Simulation summary

At the HSE level, Pt7ZnCu (space group P312) shows a longitudinal wave velocity of the polycrystalline aggregate of 4.295 km s⁻¹, a polycrystalline transverse sound velocity of 2.046 km s⁻¹ and a θ_D from the mean sound velocity of 280.1 K.
According to GGA-PBEsol, orthorhombic BaAuGe2(100) surface (space group Cmcm, #63) (film 11.8 angstroms in thickness) has a calculated band gap of 0.00 eV.
At the PET-MAD-S 1.6 (machine-learned potential) level, monoclinic PbCdSn2SeS3 (space group Cm, #8) shows a formation energy from the elements of -0.56 eV/atom.
According to r2SCAN-L, an I(S) center (site 1 of 2) in tetragonal Y4CS3 (space group I4/mmm, #139) (1 of 12 replaced) has a density of states N(E) averaged over approximately E_F ± 0.4 eV of 0.332 states/eV per atom.
According to optB88-vdW, monoclinic InGaLu2O6 (space group C2/m, #12) (remark: doubtful: it includes the strain energy of another functional's geometry) has a formation energy from the elements of -2.91 eV/atom.
At the HSE level, Ta substituting for Mo in TiWMo2Co12 (space group P-6m2) (1 in 6) shows a substitutional energy of -1.41 eV.
At the WC level, the (101) surface of Mg4HfAg5 (space group P4/mmm) (9.4 Å film) shows a density of states N(E) averaged over approximately E_F ± 0.2 eV of 0.483 states/eV per atom.
At the r2SCAN+SOC level, cubic Mg2RhAu(110) surface (space group Fm-3m, #225) (film 4.5 angstroms in thickness) shows a density of states N(E) averaged over approximately E_F ± 0.2 eV of 0.333 states/eV per atom.
According to GGA-PBEsol, a Mo(Ti)[0] center in tetragonal TiMo7 (space group P4/mmm, #123) (Ti-rich case, periodic cell with 32 atoms) has an energy of formation of 0.66 eV.
At the PET-MAD-S 1.6 (machine-learned potential) level, orthorhombic TlSbO4(100) surface (space group Cmmm, #65) (film 6.9 angstroms in thickness) shows a surface energy of 1.66 J/m^2.
At the MS0 level, a Na(Fe) center in ε-FeSi (1 of 16 replaced) (remark: doubtful: it includes the strain energy of another functional's geometry) shows a substitutional energy of 5.78 eV.
According to r2SCAN+SOC, rhombohedral RbWCl6 (space group R-3m, #166) has a density of states N(E) averaged over approximately E_F ± 0.2 eV of 1.053 states/eV per atom.
At the r2SCAN+D3(BJ) level, rhombohedral CdHg3ZnTe5(11-20) surface (space group R3m, #160) (film 9.1 angstroms in thickness) shows a VBM depth below vacuum of 5.27 eV.
At the GGA-PBEsol level, cubic Li2ZnSi (space group F-43m, #216) (remark: without LO-TO splitting) shows a top zone-centre optical mode of 405 1/cm.
According to HSE, hexagonal Ta2Fe3Sn (space group P63/mmc, #194) has a density of states N(E) averaged over approximately E_F ± 0.4 eV of 0.594 states/eV per atom, a spin polarisation of the electronic states near the Fermi level of -11.45 % and a largest local spin magnetic moment μ_spin of 3.037 μ_B.
According to HSE, a Bi(Hg) center in triclinic Cd2HgS3 (space group P1, #1) (1 of 6 replaced) has a calculated largest eigenvalue gap in the neighborhood of the Fermi level of 1.580 eV and a calculated energy gap between occupied and unoccupied states of 0.000 eV.
According to r²SCAN, the (100) surface of Zn3SSeTe (space group Imm2) (4.0 Å film) has an E_vac − E_CBM of 3.08 eV.
According to TASK, the (001) surface of IrSbTe (space group P213) (9.6 Å film) has an E_vac − E_CBM of 4.30 eV.
At the HSE level, RhCu2In (space group I-4m2) (remark: doubtful: it includes the strain energy of another functional's geometry) shows a formation energy from the elements of -0.24 eV/atom.
At the r²SCAN level, monoclinic Na2SnGeF4Br2 (space group Pm, #6) (remark: doubtful: the cell and its end members may not have kept one structure) shows an E_mix (ref. NaSnF2Br and NaGeF2Br, both P21/m) of 2.297 meV per atom.
At the GGA-PBEsol level, a Pt(Mg)[0] center in cubic MgScPtCu (space group F-43m, #216) (32-atom cell, chemical potentials of the pure elements) shows an energy of formation of 0.03 eV.
According to r²SCAN, tetragonal Ba2Ag6As5 (space group I4/mmm, #139) (remark: without LO-TO splitting) has a top zone-centre optical mode of 214 1/cm.
According to GGA-PBEsol, tetragonal Ru7Ge2Si5 (space group P4/mmm, #123) has a density of states N(E) averaged over approximately E_F ± 0.4 eV of 0.179 states/eV per atom, a G_VRH of 109.3 GPa, an aggregate Young's modulus Y (VRH) of 288.1 GPa, a c11 of 512.6 GPa, a c12 of 135.5 GPa and a c13 of 149.1 GPa.
According to r²SCAN, rhombohedral Sc4Cu3AgO8 (space group R-3m, #166) has a m_e* of 0.67 m_e.
At the rVV10 level, trigonal Ti3InS6 (space group P-3m1, #164) shows a density of states N(E) averaged over approximately E_F ± 0.4 eV of 0.432 states/eV per atom.
According to r2SCAN+SOC, Bi substituting for Te (next to 4 Zn) in Mg2Zn4Se3Te3 (space group Cm) (1 in 9) (remark: doubtful) has a substitutional energy of 2.04 eV.
According to GGA-PBEsol, the (001) surface of AgCu (space group P21/m) (6.0 Å film) has a surface energy of 1.35 J/m^2.
At the optPBE-vdW level, orthorhombic La2Cu3AuAs4 (space group C222, #21) shows a density of states N(E) averaged over approximately E_F ± 0.4 eV of 0.233 states/eV per atom.
At the HSE level, tetragonal HgP2(001) surface (space group P43212, #96) (film 4.9 angstroms in thickness) shows a calculated direct gap E_g,dir of 2.105 eV.
According to r²SCAN, trigonal In2Al2P3As(11-20) surface (space group P3m1, #156) (film 10.1 angstroms in thickness) has an E_vac − E_CBM of 3.74 eV.
At the TM level, a V(Al)[0] center (site 6 of 6) in trigonal Al3NP2 (space group P3m1, #156) (supercell size: 48 atoms) (remark: doubtful: the moment doesn't fit the electron count, so bands are partly filled on this k-mesh) shows a cell spin magnetic moment of 2 μ_B and a largest local spin magnetic moment μ_spin of 0.407 μ_B.
At the PBEsol+DMFT level, an Ir(Mg)[0] center in cubic MgFeIr2 (space group Fm-3m, #225) (supercell size: 32 atoms) shows a max. long-lived d moment (PM state) of 2.853 μ_B and a largest unscreened (instantaneous) d-shell local moment of 3.017 μ_B.